Calculated properties

| crystal | symmetry | case | theory | result | experimental value |
|---|---|---|---|---|---|
| rhombohedral BaZrF6 (barium zirconium fluoride) | R-3, no. 148 | - | r2SCAN meta-GGA | density 4.78 g/cm³; energy above competing phases 37 meV/atom; cohesive energy 5.76 eV/atom | - |
| triclinic FeO (iron oxide) | P-1, no. 2 | - | r2SCAN+U | density 5.72 g/cm³; energy above competing phases 34 meV/atom; states at Fermi level 0.05 per eV per atom | FeO (wüstite, NaCl type, Fm-3m): density = 5.7 g/cm³ (iron-deficient Fe1-xO) |
| orthorhombic TmCoNi3B4 (thulium cobalt nickel boride) | Pmm2, no. 25 | without spin polarization | DFT (PBE) | density 8.44 g/cm³; states at Fermi level 0.54 per eV per atom | - |
| monoclinic Ba3ZnS4 (barium zinc sulfide) | P2_1/m, no. 11 | - | r2SCAN meta-GGA | density 4.41 g/cm³; energy above competing phases 32 meV/atom; cohesive energy 4.47 eV/atom | - |
| rhombohedral intermetallic TmMg3 | R-3m, no. 166 | - | DFT (PBE) | density 4.06 g/cm³; energy above competing phases 12 meV/atom; states at Fermi level 1.00 per eV per atom | - |
| tetragonal KAg2PS4 | I-42m, no. 121 | - | r2SCAN meta-GGA | density 3.79 g/cm³; energy above competing phases -26 meV/atom; cohesive energy 3.32 eV/atom | - |
| cubic intermetallic NiBi2 | Fm-3m, no. 225 | - | r2SCAN+rVV10 | density 11.10 g/cm³; energy above competing phases 89 meV/atom; cohesive energy 3.25 eV/atom; states at Fermi level 0.38 per eV per atom | - |
| orthorhombic ScNiSi (scandium nickel silicide) | Imm2, no. 44 | - | r2SCAN meta-GGA | density 4.92 g/cm³; energy above competing phases 66 meV/atom; cohesive energy 5.29 eV/atom; states at Fermi level 0.66 per eV per atom | - |
| HfTaC | P3m1 | - | rev-vdW-DF2 | density 13.88 g/cm³; energy above competing phases 80 meV/atom; states at Fermi level 1.07 per eV per atom | - |
| cubic CoTi2S4 (cobalt titanium sulfide) | Fd-3m, no. 227 | - | r2SCAN meta-GGA | density 3.72 g/cm³; energy above competing phases 30 meV/atom; cohesive energy 5.01 eV/atom; states at Fermi level 0.42 per eV per atom | - |
| monoclinic Sr2Os3B5 (strontium osmium boride) | C2, no. 5 | - | r2SCAN meta-GGA | density 9.33 g/cm³; energy above competing phases 296 meV/atom; cohesive energy 5.98 eV/atom; states at Fermi level 0.30 per eV per atom | - |
| rhombohedral Rb2KAuSe2 (rubidium potassium gold selenide) | R3m, no. 160 | - | r2SCAN+rVV10 | density 4.39 g/cm³; cohesive energy 3.04 eV/atom | - |
| tetragonal KGaSe2 (potassium gallium selenide) | I4/mcm, no. 140 | - | DFT (PBE) | density 4.02 g/cm³; energy above competing phases -43 meV/atom; cohesive energy 3.12 eV/atom | - |
| triclinic MnV3O6 (manganese vanadium oxide) | P1, no. 1 | - | r2SCAN+U | density 4.88 g/cm³; energy above competing phases 34 meV/atom | - |
| triclinic Rb2V5O10 (rubidium vanadium oxide) | P1, no. 1 | - | r2SCAN+U | density 3.86 g/cm³; energy above competing phases 45 meV/atom | - |
| tetragonal EuAu2Ge2 (europium gold germanide) | I4/mmm, no. 139 | - | r2SCAN meta-GGA | density 11.02 g/cm³; energy above competing phases -16 meV/atom; cohesive energy 3.90 eV/atom; states at Fermi level 0.44 per eV per atom | - |
| rhombohedral Rb2Fe2O3F2 | R32, no. 155 | - | DFT (PBE) | density 3.08 g/cm³; energy above competing phases -3 meV/atom; cohesive energy 4.45 eV/atom | - |
| tetragonal K2MnBr5 (potassium manganese bromide) | P4/mmm, no. 123 | - | r2SCAN+U | density 3.22 g/cm³; energy above competing phases 61 meV/atom; states at Fermi level 0.17 per eV per atom | - |
| trigonal Ba2Ga3SiH3 | P3m1, no. 156 | - | r2SCAN meta-GGA | density 4.99 g/cm³; energy above competing phases 15 meV/atom; states at Fermi level 0.04 per eV per atom | - |
| cubic RbBiF6 (rubidium bismuth fluoride) | Fm-3m, no. 225 | - | r2SCAN meta-GGA | density 3.08 g/cm³; energy above competing phases 34 meV/atom; cohesive energy 3.40 eV/atom | - |
| cubic K2URuO6 (potassium uranium ruthenium oxide) | Fm-3m, no. 225 | - | r2SCAN meta-GGA | density 6.29 g/cm³; cohesive energy 5.38 eV/atom; states at Fermi level 0.239 per eV per atom | - |
| α-CrO2H | R-3m, no. 166 | - | r2SCAN meta-GGA | density 4.18 g/cm³; energy above competing phases 15 meV/atom; cohesive energy 4.79 eV/atom | CrO2H (bracewellite, Pnma): density = 4.47 g/cm³ (single crystal) |
| monoclinic K4O(CO3) | C2/m, no. 12 | - | r2SCAN meta-GGA | density 2.31 g/cm³; energy above competing phases 28 meV/atom; cohesive energy 4.12 eV/atom | - |
| rhombohedral ordered Sr0.5Ca0.5Se | R-3m, no. 166 | - | r2SCAN+rVV10 | density 4.23 g/cm³; energy above competing phases 10 meV/atom; cohesive energy 4.74 eV/atom | - |